When Ru2IrRhCo in C2/c is calculated with PET-OMat-S (machine-learned potential), the bulk modulus is 262 GPa.
We ran HSE06 on LaScTa2O8 in P2 and found that its mean distance from La to its 8 nearest neighbours is 2.524 Å and its mean distance from Sc to its 8 nearest neighbours is 2.413 Å.
We ran PBEsol on a neutral N vacancy (site 2 of 5) in GaAl7N8 in Fmm2 (64-atom cell) (remark: doubtful: the cell isn't fully relaxed) and found that its net spin moment of the cell is 1 μB and its largest spin moment on one atom is 0.078 μB.
When Ge on the Ga site (GeGa) (10-fold site) in BaZn2Ga6 in P4/mmm (1 out of 24) is calculated with HSE06, the substitution energy is 0.42 eV.